Computed values

a-InGaZnO4 (6.9 OH/nm²), band of the O-H stretch of hydrogen-bonded OH bonded to Ga and In (one mode per cell) at the reacting site after the step O-H* + O-MoO2Cl* → (O)2MoO2* + HCl (earlier: MoO2Cl2 binds at O-H and loses Cl as HCl), cell area 1.2 nm²; rev-vdW-DF2 (remark: one small patch, and a learned potential made the glass; the product may have lower forms); mean bond length ⟨r⟩ of the stretching bonds: 0.994 Å
α-cristobalite SiO2(101) slab bearing 4.9 single silanols (≡Si-OH) per square nanometer of surface, band of the Si-O stretch of O bonded to Hf and Si (mixed with the Hf-O stretch of O bonded to Hf and Si; one mode per cell) at the reacting site before the step Hf-O-H* + ZnEt2 → Hf-O-ZnEt* + C2H6 (earlier: HfCl4 binds at O-H and loses Cl as HCl, then H2O replaces the grafted group's Cl with OH, releasing HCl (three times)), cell area 1.6 nm²; rev-vdW-DF2; mean bond length ⟨r⟩ of the stretching bonds: 1.621 Å
β-Si3N4(10-10) with 4.5 NH2 and 4.5 NH per nm², band of the symmetric C-H stretch of CH3 bonded to Si (3 modes per cell) at the reacting site after the step N-H* + SiMe3(NMe2) → N-SiMe3* + HNMe2, 1.3 nm² cell; DFT (PBEsol) (remark: the product may have lower forms); mean bond length ⟨r⟩ of the stretching bonds: 1.104 Å
clean Si(001)-2×1, band of the Ge-C stretch of CH3 bonded to Ge (mixed with the twist of GeH2 bonded to C and Si; 2 modes per cell) at the reacting site after the step GeH3CH3(g) → GeH2CH3* + H* (at the two atoms of one dimer (bare Si and bare Si)), 2.4 nm² cell; DFT (PBEsol) (remark: the product may have lower forms); mean bond length ⟨r⟩ of the stretching bonds: 1.950 Å
bare Ru(0001), band of the C-O stretch of CO bonded to W (the higher in wavenumber of 2 such; one mode per cell) at the reacting site after the step W(CO)6 → W(CO)5* + CO*, 1.0 nm² cell; r2SCAN+rVV10 (remark: the product may have lower forms); mean bond length ⟨r⟩ of the stretching bonds: 1.144 Å; Cartesian interatomic force constant along the bond: 104.5 eV/Å²
m-HfO2(001), aminated, with bridging NH2 and bridging OH densities of 3.8 and 3.8 per nm² respectively, band of the N-H stretch of NH bonded to two Hf and Mo (one mode per cell) at the reacting site after the step N-H* + MoO2Cl2 → N-MoO2Cl* + HCl, cell area 1.1 nm²; r2SCAN+rVV10 (remark: the product may have lower forms); mean bond length ⟨r⟩ of the stretching bonds: 1.018 Å; Cartesian interatomic force constant along the bond: 40.5 eV/Å²
hydroxylated α-Al2O3(0001), with 15.3 bridging OH per nm², band of the antisymmetric Ru-C stretch of C bonded to O and Ru (mixed with the skeletal bend at Ru bonded to six C and O; rock of CH3 bonded to C; the lower in wavenumber of 2 such; one mode per cell) at the reacting site after the step Ru(dmbd)(CO)3 → Ru(dmbd)(CO)2* + CO (dmbd = 2,3-dimethylbutadiene), 1.4 nm² cell; rev-vdW-DF2 (remark: the product may have lower forms); mean bond length ⟨r⟩ of the stretching bonds: 1.885 Å